First-principles data

PBE0-D3(BJ)//ωB97X-D3(BJ) gives e + Mn(OAc) → Mn+ + OAc- + e (ion-pair production, gas phase) (remark: not checked against measurements) a thermochemical threshold at 0 K of 7.87 eV.

LAK ΔSCF on r2SCAN geometries predicts that an O atom (neighbours Ga at 1.89 Å (which has 4 O), Zn at 2.05 Å (3 O), In at 2.18 Å (6 O), Zn at 2.23 Å (4 O); 3.64 Å from the defect) at an O vacancy holding one H (charge +1; as H on metal; the missing O was bonded to 2 Ga and 1 Zn; nearest metals Ga at 1.8 Å, Zn at 2.0 Å, Ga at 2.8 Å, Zn at 3.2 Å and In at 3.3 Å) in InGaZnO4 with an amorphous structure (remark: not checked against measurements; a learned potential made the glass; without the cell's charged background, about 0.2 eV higher per unit of positive charge) has a XPS chemical shift ΔEb of the O 1s level relative to its mean in the defect-free film of 0.35 eV.

rev-vdW-DF2 predicts that an ordered monolayer of the phosphonic acid C4H11O3P (R-PO(OH)2 → RPO3H* + ½ H2, R = butyl) on clean cobalt (0001) surface (molecules packed at 3.81 per nm², 1 to a cell) (remark: this kind of calculation missed its lab check) has a SAM thickness (uncoated surface's top atom to molecules' top atom, H atoms excluded) of 6.5 Å.

transition-state theory on optB88-vdW//r2SCAN+rVV10 gives the reaction ZnEt2 → C4H9Zn* + H* (by C-H scission; ZnEt2 = diethylzinc) on pristine Mo(110) (1.12 nm² slab cell, gas phase at 10 Pa) (remark: r2SCAN+rVV10 missed its lab check on sticking probabilities; other bonds change too; with estimated vibrations) a log₁₀ of the net reaction rate per surface site (s⁻¹) at 150 °C, side reactions ignored of 4.4, a log₁₀ of the net reaction rate per surface site (s⁻¹) at 250 °C, side reactions ignored of 4.3, a log₁₀ of the net reaction rate per surface site (s⁻¹) at 350 °C, side reactions ignored of 4.3 and a log₁₀ of the net reaction rate per surface site (s⁻¹) at 450 °C, side reactions ignored of 4.2.

hybrid DFT (HSE06) gives InPtLi2 (space group F-43m, no. 216) (r2SCAN-optimized geometry) an average carrier speed at the Fermi level of 11.2 ×10⁵ m/s.

rev-vdW-DF2//r2SCAN+rVV10 predicts that the reaction S(surface) + H2O(g) → O(surface) + H2S(g) on monolayer MoS2 with 11.5 S per nm² replaced by O (in-plane supercell area: 1.40 nm2) (remark: not checked against measurements) has a mean energy change of the reaction on going from zero to this coverage of 1.37 eV and a mean reaction energy between 8.6 nm⁻² and this coverage of 1.57 eV.

rev-vdW-DF2 predicts that the surface reaction Zn(C2H5)Cl_ads → Zn(C2H5)_ads + Cl_ads on single-crystal W(110) (remark: this method missed its lab check; no saddle, as the path falls straight to the products; a reactant or product has no intact minimum) has an E_max of the proposed path vs. gas-phase reactant of -1.56 eV.

r2SCAN ΔSCF on r2SCAN+rVV10 geometries gives an O atom (bonded to C, and to Al of the surface) of intact adsorbed EtCOOH on clean α-Al2O3(0001) surface (adsorbed at a surface density of 0.73 × 10¹⁴ per cm²) (remark: not checked against measurements; at best metastable, as a reacted form is lower; less sure, as electrons probably drifted into a level that the hole pulls down) a core-level O 1s binding-energy shift (relative to O bonded to C in gaseous EtCOOH) of 1.35 eV and a final-state (screening) part of the O 1s shift (relative to O bonded to C in gaseous EtCOOH) of -1.05 eV.

DFT-PBEsol gives (Al + V)-doped rutile TiO2 (16-f.u. cell, Ti sites substituted with 1 Al and 1 V) (space group Cm, lowest-energy configuration sampled, fully relaxed at zero pressure, a ≤ b in the parent rutile frame) (remark: the same calculation in r2SCAN+rVV10 missed its lab check; the cell is polar, so this may be a frozen ferroelectric's response; undoped rutile TiO2 comes out much too soft) a frequency of the soft mode polarized along a of 71 cm-1, a soft-mode wavenumber along b of 71 cm-1, a polar soft-mode frequency ωSM along c of 69 cm-1, a soft-mode share of the a-axis lattice permittivity of 0.46, a soft-mode share of the b-axis lattice permittivity of 0.46 and a soft-mode fraction of the ionic dielectric constant along c of 0.47.

r2SCAN on r2SCAN+rVV10 geometries predicts that a surface O atom (bonded to 2 Si, and to Zr of the adsorbate; 1.3 Å below the adsorbate-free surface's top heavy atom) beside intact adsorbed ZrBr4 on α-cristobalite SiO2 (101) with silanol number αOH = 4.9 nm⁻² (single silanols) (adsorbed at a surface density of 0.61 × 10¹⁴ per cm²) has a ground-state Bader charge of O of -1.61 e and a Q_Bader of O (final state, incl. core-hole charge) of -0.92 e.

r2SCAN+rVV10 gives CF4 adsorbed on fluorinated wurtzite ZnO(10-10), with 11.9 F per nm² (coverage 0.75 per nm², intact) (remark: not checked against measurements; the surface is metastable, as it has a lower form) an E_slab+ads − E_slab − E_ads,free of -0.33 eV.

r2SCAN+rVV10//rev-vdW-DF2 predicts that the reaction OSiO* → SiO* + O* on Si-terminated MnP-type RhSi(011) (axes b < a < c) (remark: the same calculation in rev-vdW-DF2 missed its lab check) has a forward barrier Ea,fwd, referenced to the adsorbed reactant of 1.55 eV.

r2SCAN+rVV10 gives the 4-cation-layer unsupported (101) slab of anatase TiO2 (space group I41/amd) (2×1 surface supercell (39 Å²), each surface carrying 2 additional O as peroxo species) (remark: not checked against measurements) a mean bond length in cation plane 1 from each surface, averaged over both sides of 1.966 Å and a mean bond length in cation plane 2 from each surface, averaged over both sides of 1.943 Å.

harmonic transition-state theory on optB88-vdW//rev-vdW-DF2 predicts that H loss from cyclo[C(CHCH3)CHCH(O)CHCH]* to the surface, giving cyclo[C(CCH3)CHCH(O)CHCH]* + H*, on Ru(10-11) (remark: the same calculation in rev-vdW-DF2 missed its lab check on barriers) has a lg(k_fwd/s⁻¹) at 200 °C of 9.4, a lg(k_fwd/s⁻¹) at 300 °C of 10.0, a lg(k_fwd/s⁻¹) at 400 °C of 10.5 and a log10(k_rev/s⁻¹) at 300 °C, per site at unit coverages of 7.6.

DFT-PBEsol predicts that substitutional Cl on the Ni site at the Σ3 (112)[1-10] symmetric tilt grain boundary of CsCl-type NiAl (one solute per 0.80 nm² of boundary area) (remark: not checked against measurements) has a minimum segregation energy over all sites, relative to a substitutional site in bulk NiAl (negative if bound) of -0.54 eV.

DFT (r2SCAN) gives interstitial C at the coincidence interface of B20 CoSi(001) with Ta-terminated WC-type TaN(0001) (one solute atom per 1.54 nm², matched at 8:21 surface cells, rotated by 0°, TaN strained by -0.5% and -1.5%) (remark: this method missed its lab check; an idealized interface, with no sites tried inside the TaN; the host has moments that may be an artifact; the interface was relaxed in a higher electronic state; a lower, rearranged form isn't counted; the conductor would break within itself first) a change in ideal work of separation per segregant atom, Rice-Wang thermodynamic model, segregant on the TaN fracture surface (negative if embrittling) of -1.01 eV and a ΔW_sep (solute on the TaN fracture surface) of -0.11 J/m².